LAK gives oxygen vacancy in TiN(001)/a-HfO2/TiN(001) stack with 5.2 extra O atoms per nm² (in amorphous HfO2, 5.6 Å from the outermost electrode layer at interface 2, site with 3 Hf nearest neighbours, areal density 8.6×10¹³ cm⁻²) (remark: one site in one model; the defect moves or rebonds away from this site; includes another atom's leaving its site) a charge state at the electrode's Fermi level of 2 e and a number of Bader electrons that the electrode gains from the defect of 0.64.